Simulation summary

crystal & symmetry & theory & result \\
\hline
Sr5GeSb2 & Pnma & r2SCAN + spin-orbit coupling & valence-band spin-splitting energy 0.00 meV; linear spin-splitting coefficient for holes 0.00 eV Å; conduction-band spin splitting 0.00 meV; conduction band spin splitting parameter α$_{c}$ 0.00 eV Å \\
GeS & Pmma & r2SCAN+rVV10 & average Bader volume of Ge 17.9 Å3; average Bader volume of S 33.4 Å3 \\